Calculated properties

When FeSi-type RuSi is calculated with r²SCAN, the energy relative to the CsCl-type phase is -10.93 meV atom⁻¹.